the reaction Ir(MeCp)(cod)(g) + 75/2 H2O2(g) → Ir(s) + 14 CO2(g) + 47 H2O(g), cod: 1,5-cyclooctadiene by rev-vdW-DF2 (remark: this method missed its lab check, putting depositions too far uphill) => electronic reaction energy -116.04 eV, reaction free energy with each gas at 1 bar (200 °C) -131.61 eV, reaction free energy with each gas at 1 bar (300 °C) -134.69 eV, reaction free energy with each gas at 1 bar (400 °C) -137.68 eV
the reaction MoO2Cl2(g) + 2 NH3(g) → Mo(s) + N2(g) + 2 HCl(g) + 2 H2O(g) by RPBE//rev-vdW-DF2 (remark: this method missed its lab check, putting depositions too far uphill) => electronic reaction energy 2.35 eV, reaction free energy with each gas at 1 bar (200 °C) 0.87 eV, reaction free energy with each gas at 1 bar (300 °C) 0.61 eV, reaction free energy with each gas at 1 bar (400 °C) 0.35 eV
the reaction Ru(CH2CHCHCH2)(PhEt)(g) + 32 O3(g) → Ru(s) + 12 CO2(g) + 32 O2(g) + 8 H2O(g), PhEt: ethylbenzene by r2SCAN+rVV10//rev-vdW-DF2 (remark: this method missed its lab check, putting depositions too far uphill) => electronic reaction energy -123.96 eV, reaction free energy with each gas at 1 bar (200 °C) -136.56 eV, reaction free energy with each gas at 1 bar (300 °C) -139.31 eV, reaction free energy with each gas at 1 bar (400 °C) -141.98 eV
the reaction Rh(C2H4)2Cp(g) + 1/4 CH3OH(g) → Rh(s) + 2 C2H4(g) + 5/2 C2H2(g) + 1/4 CO(g) + 1/2 H2(g) by r2SCAN+rVV10//rev-vdW-DF2 (remark: this method missed its lab check, putting depositions too far uphill) => electronic reaction energy 6.44 eV, reaction free energy with each gas at 1 bar (200 °C) 2.98 eV, reaction free energy with each gas at 1 bar (300 °C) 2.35 eV, reaction free energy with each gas at 1 bar (400 °C) 1.72 eV